Task: estimate the PBEsol result for Mn8C3N (C2/m, No. 12).
Answer: total magnetic moment per atom 1.05 μB per atom

Task: estimate the optB86b-vdW result for vanadium disulfide (VS2) (R-3m, No. 166).
Answer: average DOS within approximately ±0.2 eV of the Fermi level 0.732 states/eV per atom, average Fermi velocity 3.064 10⁵ m/s and largest atomic spin magnetic moment 0.001 μ_B

Q: What does HSE06 give for thallium hexafluorophosphate (TlPF6) (R-3m, No. 166)?
A: The calculated minimum direct band gap is 7.422 eV.

Q: What does SevenNet-0 (machine-learned potential) give for SrPtO3 (P6_322, No. 182)?
A: The heat of formation is -1.49 eV atom⁻¹.

Task: estimate the PBEsol+DMFT result for PdPtAg2 (F222).
Answer: maximum long-time d-shell magnetic moment in the paramagnetic phase 0.037 μ_B, maximum equal-time d-shell moment 0.660 μ_B and quasiparticle mass enhancement 1/Z 1.025

Task: estimate the SOGGA11 result for Ba2AuP (Fm-3m, No. 225).
Answer: hole effective mass (harmonic mean over directions) 0.252 m_e, VRH shear modulus G 19.46 GPa, polycrystalline Young's modulus (Hill) 47.63 GPa, elastic stiffness constant C11 69.62 GPa and elastic stiffness constant C12 8.31 GPa

Task: estimate the r²SCAN0 result for α-B (R-3m) (+2.25% uniaxial strain along [11-20]).
Answer: calculated minimum direct band gap 3.414 eV
In the lab, B (amorphous) shows a smallest direct gap of 2.08 eV (298 K, onset of direct absorption, tentative assignment, 0.37 um film, optical absorption).

Task: estimate the r2SCAN result for K2SCl4 (I4/mmm).
Answer: mean atomic volume 29.3 A^3/atom

Task: estimate the AM05 result for Nb2Ag (I4/mcm, No. 140) (on the lattice of Nb2Pd) (remark: doubtful: the average over energy may be far from the value at the Fermi level itself, and can even change the other way).
Answer: average DOS within approximately ±0.2 eV of the Fermi level 1.101 states/eV per atom

Task: estimate the r2SCAN result for Zn2AgGa (P4/mmm, No. 123) (remark: doubtful).
Answer: average Fermi velocity 11.62 10⁵ m/s

Q: What does PBEsol give for Ta2V3Ni (R-3m)?
A: The B_0 is 219 GPa.

Task: estimate the PBE0 result for BaCuF4 (P4/mbm).
Answer: lowest q = 0 optical phonon frequency ν_opt (minus sign if imaginary) 37.24 cm-1

Task: estimate the HSE06 result for Pt2AgZn (Pmm2, No. 25) (remark: doubtful: it includes the strain energy of another functional's geometry).
Answer: heat of formation -0.27 eV atom⁻¹

Q: What does PBEsol give for ordered Cd0.25Zn0.75Te (Pmm2, No. 25)?
A: The heat of formation is -0.39 eV atom⁻¹.

Q: What does PET-OMAD-S (machine-learned potential) give for Ca2MgH6 (P-3m1, No. 164)?
A: The elastic stiffness constant C44 is 48.04 GPa, the Poisson's ratio ν_H in the Hill approximation is 0.199, the polycrystalline longitudinal sound velocity is 7.112 km s⁻¹, the polycrystalline transverse sound velocity is 4.360 km s⁻¹ and the elastic-constant Debye temperature T_D is 663.9 K.

Q: What does rSCAN give for VPd2Au (P4/mmm, No. 123)?
A: The calculated bandgap energy is 0.00 eV.

Task: estimate the DSH result for InSbS3 (Pmn2_1, No. 31) (on the lattice of BiSbS3) (remark: doubtful: a control may not isolate what it is meant to, or may not be quite as described).
Answer: calculated minimum direct band gap 1.439 eV

Q: What does AM05 give for CdHf3N4 (Pm-3m, No. 221)?
A: The calculated bandgap energy is 0.00 eV.

Task: estimate the r²SCAN+D3(BJ) result for ordered YSBr0.5I0.5 (Pmm2, No. 25).
Answer: heat of formation -2.36 eV atom⁻¹

Q: What does PBEsol give for kesterite Ag2ZnGeS4 (I-4, No. 82)?
A: The lowest q = 0 optical phonon frequency ν_opt (minus sign if imaginary) is 31.67 cm-1, the isotropic average of the lattice thermal conductivity tensor at 300 K is 1.167 W m-1 K-1, the lattice thermal conductivity perpendicular to the c axis at 300 K is 1.210 W m-1 K-1, the lattice thermal conductivity in the c direction at 300 K is 1.080 W m-1 K-1 and the mean κ_lat of the monoisotopic crystal at T = 300 K is 1.171 W m-1 K-1.

Task: estimate the r2SCAN result for Rh2In3 (P-3m1) (at 8 GPa).
Answer: ΔV/V_0 -5.267 %

Task: estimate the r²SCAN+rVV10 result for LiTlHfF6 (P312, No. 149).
Answer: effective mass of electrons 0.93 m_e

Task: estimate the rev-vdW-DF2 result for arsenic nitride (AsN) (C2/m, No. 12).
Answer: unit-cell parameter a 6.233 angstrom, unit-cell parameter b 3.590 angstrom, calculated density 3.120 g cm⁻³, average nearest-neighbor distance 1.800 angstrom and conventional unit-cell parameter β 109.0 deg

Task: estimate the r2SCAN result for TiCu3Al4 (P4/mmm, No. 123).
Answer: heat of formation -0.24 eV atom⁻¹